Computed values

crystal; symmetry; functional; maximum atomic magnetic moment μ_max [Bohr magnetons]; saturation magnetization [T]; ferromagnetic stabilization energy relative to the lowest competing magnetic order [meV per magnetic atom]
TlCuFe2S4; Cm; DFT-r2SCAN; 3.35; 0.00; -432